According to r²SCAN, ordered PtGe0.25Si0.75 in No. 26 has a first-shell Ge bond distance (max.) of 2.938 Å.
According to GGA-PBEsol, ordered Si0.5Ge0.5 in No. 44 (ε_[100] = -0.8%, uniaxial) has a first-shell Ge bond distance (max.) of 2.430 Å and an avg. transverse strain εT of 0.160 %.
At the rev-vdW-DF2 level, ordered Sn0.75Ge0.25O in No. 8 (under an applied pressure of 4 GPa) shows a first-shell Ge bond distance (max.) of 1.947 Å and a relative volume change of -9.866 %.
According to GGA-PBE, GeSiCSn in No. 25 (under an applied pressure of 8 GPa) has a first-shell Ge bond distance (max.) of 2.649 Å and a relative volume change of -7.573 %.
According to GGA-PBE, IrCoGeSi in No. 4 (ε_[100] = +0.75%, uniaxial) has a first-shell Ge bond distance (max.) of 3.010 Å and an avg. transverse strain εT of -0.254 %.
At the GGA-PBE level, ordered Sn0.5Ge0.25Si0.25 in No. 6 (ε_[001] = -1%, uniaxial) shows a first-shell Ge bond distance (max.) of 2.726 Å and an avg. transverse strain εT of 0.189 %.
At the rev-vdW-DF2 level, orthorhombic germanium(II) sulfide ((100) plane strained biaxially by +1%) shows a first-shell Ge bond distance (max.) of 2.477 Å and an out-of-plane strain ε⊥ for the (100) orientation of -0.406 %.
At the GGA-PBEsol level, GeSi5C5Sn in No. 6 ((001) plane strained biaxially by -1%) shows a first-shell Ge bond distance (max.) of 2.477 Å and an out-of-plane strain ε⊥ for the (001) orientation of 0.591 %.
According to GGA-PBE, ordered Ge0.5Si2.5N4 in No. 6 ((001) plane strained biaxially by -2.4%) has a first-shell Ge bond distance (max.) of 1.832 Å and an out-of-plane strain ε⊥ for the (001) orientation of 1.724 %.
At the GGA-PBEsol level, ordered Sn0.25Ge0.75S in No. 6 (ε_[100] = -0.5%, uniaxial) shows a first-shell Ge bond distance (max.) of 3.024 Å and an avg. transverse strain εT of 0.131 %.
At the GGA-PBEsol level, Rb2GeS3 in No. 12 ((001) plane strained biaxially by +3%) shows a first-shell Ge bond distance (max.) of 2.305 Å and an out-of-plane strain ε⊥ for the (001) orientation of -1.697 %.
At the GGA-PBEsol level, ordered Sn0.5Ge0.5ScSbS4 in No. 21 shows a first-shell Ge bond distance (max.) of 2.813 Å.
At the GGA-PBE level, Si2GeO6 in No. 21 ((001) plane strained biaxially by -1.6%) shows a first-shell Ge bond distance (max.) of 1.741 Å and an out-of-plane strain ε⊥ for the (001) orientation of 1.949 %.
According to GGA-PBE, PtCo3GeSi3 in Pm (+2.4% biaxial strain in the (001) plane) has a first-shell Ge bond distance (max.) of 2.867 Å and an out-of-plane strain ε⊥ for the (001) orientation of -2.168 %.
According to GGA-PBE, PtCoGeSi in No. 26 has a first-shell Ge bond distance (max.) of 2.861 Å.
According to GGA-PBE, ordered PdNiSi0.5Ge1.5 in No. 6 ((001) plane strained biaxially by +1.2%) has a first-shell Ge bond distance (max.) of 2.826 Å and an out-of-plane strain ε⊥ for the (001) orientation of -1.329 %.